DFT results

rock-salt LiBr (Fm-3m), neutral Br vacancy, 54-atom cell, Br-rich | PBE | energy of formation 4.10 eV
CdAsO3, sheet | PBE+SOC | ionization potential (IP) 7.31 eV
rutile TiO2 (P42/mnm), Ga substituting for Ti, under +1.2% of biaxial strain in the (001) plane, 1 in 8 | PET-OMAD-S+D3(BJ) (machine-learned potential) | energy of substitution 5.31 eV
monoclinic SiGe2N4 (P21/m), (010) slab, 4.5 Å film | PBEsol | surface energy 2.48 J m-2
orthorhombic TiSnS4 (titanium tin sulfide) (Imma), (110) slab, 10.0 Å film | PBE | calculated min. direct gap 0.892 eV
beta-silver selenide, (001) slab, 7.7 Å film | PBEsol (remark: doubtful: it includes the strain energy of another functional's geometry) | surface energy 0.38 J m-2
Heusler TiCo2Sn (Fm-3m), (110) surface, 6.4 Å film | LDA (remark: doubtful: it includes the strain energy of another functional's geometry) | surface energy 1.96 J m-2
trigonal Ta2Mo2CN3 (P3m1), neutral V(Mo) defect (site 2 of 2), 32-atom cell | PBEsol | average outward movement of the atoms coordinating the defect site 0.041 Å | maximum change in position of a host atom 0.145 Å
SnGeBi4Se8, sheet | PBEsol (remark: doubtful) | work function Φ 5.57 eV
rhombohedral ordered Sc0.8In0.2N (R-3m) | LDA | calculated largest E_g near the Fermi energy 0.353 eV | calculated E_gap (HOMO-LUMO) 0.353 eV
fluorite-type cobalt disilicide (Fm-3m), Cu(Co) defect, 1 in 8 | LDA | lattice constant a 5.305 Å | average nearest-neighbor distance at the 8-coordinate dopant site 2.365 Å | change in cell volume per atom 1.061 %
tetragonal Ba2TiSnO6 (barium titanium tin oxide) (P4/mmm) | PBE | lattice constant a 5.792 Å | length of lattice vector c 4.115 Å | D_calc 6.462 g/cm³ | average nearest-neighbor distance 2.194 Å | average nearest-neighbor distance around Ba (CN = 12) 2.901 Å
CaSb2 (P21/m), Ge substituting for Sb (6-fold site), 1 in 16 | r2SCAN | DOS within ~0.4 eV of E_F 0.209 states/eV per atom
tetragonal MnSnGe (manganese tin germanide) (P4/nmm), (100) slab, 4.3 Å film | PBE (remark: not the ground state) | DOS within ~0.2 eV of E_F 0.623 states/eV per atom | spin polarization near the Fermi level -13.59 % | maximum atom-resolved spin moment 3.381 μ_B
monoclinic Li2Al2Se3S (Pm) | PBE | CBM effective mass 0.20 mₑ
InGaSe2 (P63mc), Ge substituting for Ga, under -1.5% of biaxial strain in the (0001) plane, 1 in 8 | SevenNet-l3i5+D3(BJ) (machine-learned potential) | energy of substitution 0.72 eV
fluorite-type PtAl2 (Fm-3m), neutral Pt vacancy, 48-atom cell, Pt-rich | PET-OMat-S (machine-learned potential) | energy of formation 3.61 eV
tetragonal La-Au-Al compound LaAuAl3 (I4mm), Pd(Au) defect, 1 in 5 | r2SCAN | DOS within ~0.4 eV of E_F 0.298 states/eV per atom
monoclinic Sn2ZnO3 (tin zinc oxide) (C2/m) | PBEsol | calculated min. direct gap 1.657 eV
Mg4Cu3AuSn4 (P-43m) | PET-MAD-S 1.6 (machine-learned potential) | bulk modulus K 69 GPa
hexagonal ZrMoS4 (zirconium molybdenum sulfide) (P-6m2), As(S) defect (next to 3 Zr), 6.25% As | PBE+D3(BJ) | lattice constant a 3.315 Å | length of lattice vector c 12.17 Å | average nearest-neighbor distance at the 3-coordinate dopant site 2.771 Å | change in cell volume per atom -0.031 %
monoclinic Zn2SnSiN4 (Pc) | HSE06@PBE | calculated bandgap 2.72 eV
rhombohedral Al2AsBi (R3m), (11-20) slab, 8.5 Å film | r2SCAN | ionization potential (IP) 4.89 eV
rhombohedral GaAlPSb (R3m), (11-20) slab, 4.1 Å film | HSE06@PBE | calculated bandgap 2.32 eV
InGaAs2 (P3m1), neutral In-on-As antisite (next to 3 Ga and 1 In), 36-atom cell | PBE+D3 | maximum atom-resolved spin moment 0.000 μ_B
HfTaC2 (P4/mmm), (110) surface, 9.0 Å film | PBEsol | surface energy 1.76 J m-2
Zn3InAlO6 (R3m), neutral O vacancy (site 6 of 6), 33-atom cell, from the pure elements | PBEsol | energy of formation 4.15 eV
TaNb4N5 (P-6m2), neutral Ta vacancy, 40-atom cell | PBEsol | average outward movement of the atoms coordinating the defect site 0.078 Å | maximum change in position of a host atom 0.154 Å
monoclinic ordered Na0.5Li0.5C (C2), Sr(Na) defect (14-fold site), 1 in 6 | PBE (remark: doubtful) | total spin moment m_s of the cell 0.250 μ_B | maximum atom-resolved spin moment 0.013 μ_B
monoclinic La4AgAuCu2Se8 (P2) | BLYP | CBM effective mass 0.43 mₑ
monoclinic Zn6Al3GaO12 (zinc aluminum gallium oxide) (Pm) | PBE | average volume per atom 11.1 Å³/atom
tetragonal Si2GeC (P-4m2) | SCAN | average volume per atom 15.0 Å³/atom